With HSE06 on r²SCAN+rVV10 geometries, we obtain for cubic zinc-blende ZnO with 33.3% of the cations substituted by Cd (0 GPa, Zn<sub>32</sub>Cd<sub>16</sub>O<sub>48</sub> quasirandom supercell, single configuration) (remark: this method missed its lab check) a calculated electronic band gap (counting any defect levels) of 1.74 eV. Calculations on In-doped rocksalt Al<sub>0.67</sub>Sc<sub>0.33</sub>N with 8.33% of the cation sites substituted (0 GPa, Al<sub>28</sub>Sc<sub>16</sub>In<sub>4</sub>N<sub>48</sub> quasirandom supercell, single configuration) with HSE06 on r²SCAN+rVV10 geometries (remark: this method missed its lab check) yield a calculated electronic band gap (counting any defect levels) of 2.74 eV. With DFT-LDA, we obtain for rock-salt-structured MgO with Mg-site Be substitution (12 in 16 f.u.) (space group I4132, fully optimized lattice, most stable atomic arrangement found) (remark: not checked against measurements; the rock-salt cell is probably only metastable; the structure is a saddle, not a minimum) a calculated electronic band gap of 7.06 eV. Calculations on wurtzite-type AlN with scandium on 33.3% of the cation sites, segregated to every second (0001) plane (Al<sub>32</sub>Sc<sub>16</sub>N<sub>48</sub> supercell, cell shape and volume relaxed to zero stress) with HSE06 hybrid DFT (remark: this method missed its lab check) yield a calculated electronic band gap (counting any defect levels) of 4.82 eV. With HSE06 on r²SCAN+rVV10 geometries, we obtain for wurtzite-structure AlN with 50% of its cation sites occupied by Y (σ = 0, Al<sub>24</sub>Y<sub>24</sub>N<sub>48</sub> SQS (one configuration), lowest path found for P reversal of 48 f.u., no constraint on the path) a calculated electronic band gap (at the transition state) of 3.15 eV. Calculations on P42/nmc-phase Hf<sub>0.25</sub>Zr<sub>0.75</sub>O<sub>2</sub> with 3.12% O-site vacancies left uncompensated (0 GPa, Zr<sub>24</sub>Hf<sub>8</sub>O<sub>62</sub> quasirandom supercell, single configuration) with HSE06 on r²SCAN+rVV10 geometries (remark: not checked against measurements) yield a calculated electronic band gap (counting any defect levels) of 1.93 eV. With r²SCAN+rVV10, we obtain for monoclinic (P21/c) HfO2 with Nd on 6.25% of the cation sites and compensating vacancies on 1.56% of the O sites (clamped to the polar phase's (001) plane at -2% biaxial strain, in its own lowest orientation, one quasi-random Hf30Nd2O63 cell) (remark: not checked against measurements; 4f levels left out) a calculated electronic band gap (counting any defect levels) of 4.05 eV. Calculations on a bilayer heterojunction with a PtS<sub>2</sub> top layer and a polar CuInP<sub>2</sub>S<sub>6</sub> bottom layer (√3×√3/1×1 supercell, twist angle 30°, polar layer strained to match, its polarization pointing away from PtS<sub>2</sub>, which is on its Cu-free side) with HSE06 on r²SCAN+rVV10 geometries (remark: not checked against measurements) yield a calculated electronic band gap of 2.58 eV.